DFT results

According to MS-PBEl, CoMnVS4 (Cm) (spins up-up-down) has a magnetic moment of 0.11 μ_B/atom.
At the N12-SX level, CrBrI2 (#40) (remark: not the ground state) shows a magnetic moment of 0.75 μ_B/atom.